DFT results

monoclinic cobalt monogermanide, +1.6% equibiaxial strain in (001) | PET-MAD-S 1.6 (machine-learned potential) | E_strain: 6.006 meV/atom | average in-plane stress (σxx + σyy)/2 (tensile > 0): 4.469 GPa
MoW₃S₈ (space group Imm2), +0.8% equibiaxial strain in (001) | MACE-MPA-0+D3(BJ) (machine-learned potential) | E_strain: 1.222 meV/atom | average in-plane stress (σxx + σyy)/2 (tensile > 0): 1.345 GPa
Mg₂Cd₃SeTe₄ (space group Cm), ε_[010] = -1.5%, uniaxial | PET-OMat-S (machine-learned potential) | E_strain: 0.970 meV/atom | longitudinal stress in uniaxial tension (+) or compression (−): -0.598 GPa
GeSi₅C₆ (space group P3m1), ε_[112̄0] = -1.5%, uniaxial | CHGNet 0.3.0 (machine-learned potential) | E_strain: 1.102 meV/atom | longitudinal stress in uniaxial tension (+) or compression (−): -2.499 GPa
CdZnSeTe (space group P3m1), (112̄0) in-plane biaxial strain of +2.25%, no out-of-plane cell relaxation | PET-OMAD-S (machine-learned potential) | E_strain: 9.678 meV/atom | average in-plane stress (σxx + σyy)/2 (tensile > 0): 2.334 GPa
cadmium chloride (CdCl₂) (space group R3̄m), +1% equibiaxial strain in (0001) | PBE+D3(BJ) | E_strain: 1.006 meV/atom | average in-plane stress (σxx + σyy)/2 (tensile > 0): 0.634 GPa
SmPd₂Ga₂ (space group I4/mmm), -1% equibiaxial strain in (110) | SevenNet-l3i5 (machine-learned potential) (remark: doubtful: it relaxed to a cell whose proportions differ from the given one's by over 8%) | E_strain: 0.983 meV/atom | average in-plane stress (σxx + σyy)/2 (tensile > 0): -0.787 GPa
BaCdSb2 (space group I4/mmm), -3% biaxial strain in the (001) plane | RPBE | E_strain: 15.85 meV/atom | average in-plane stress (σxx + σyy)/2 (tensile > 0): -2.640 GPa
MgZn₂O₃ (space group Cmc2₁), -3% equibiaxial strain in (001) | GGA-PBE | E_strain: 15.27 meV/atom | average in-plane stress (σxx + σyy)/2 (tensile > 0): -6.659 GPa
MgZn₃O₄ (space group Cm), ε_[001] = +0.5%, uniaxial | SevenNet-l3i5 (machine-learned potential) | E_strain: 0.109 meV/atom | longitudinal stress in uniaxial tension (+) or compression (−): 0.566 GPa
MoSeTe (space group R3m), applied [11̄00]–[112̄0] shear of +6.75% | PBE+D3(BJ) | E_strain: 18.84 meV/atom | σ_shear: 4.052 GPa
hexagonal gadolinium oxide (space group P3̄m1), ε_[0001] = +0.8%, uniaxial | SevenNet-0+D3(BJ) (machine-learned potential) | E_strain: 0.308 meV/atom | longitudinal stress in uniaxial tension (+) or compression (−): 0.891 GPa
InAl3N4 (space group Pm), +4.5% biaxial strain in the (001) plane, other dimensions held | PET-OMat-S (machine-learned potential) | E_strain: 54.86 meV/atom | average in-plane stress (σxx + σyy)/2 (tensile > 0): 15.01 GPa
W₃MoS₂Se₆ (space group P3m1), +1.6% equibiaxial strain in (0001) | PBE+D3(BJ) | E_strain: 7.084 meV/atom | average in-plane stress (σxx + σyy)/2 (tensile > 0): 3.703 GPa
ZrMoS₄ (space group P6̄m2), -1.6% equibiaxial strain in (0001) | PBE+D3(BJ) | E_strain: 7.163 meV/atom | average in-plane stress (σxx + σyy)/2 (tensile > 0): -3.822 GPa
Ti₃MoSi₈ (space group C222), +0.5% equibiaxial strain in (001) | CHGNet 0.3.0 (machine-learned potential) | E_strain: 0.451 meV/atom | average in-plane stress (σxx + σyy)/2 (tensile > 0): 0.971 GPa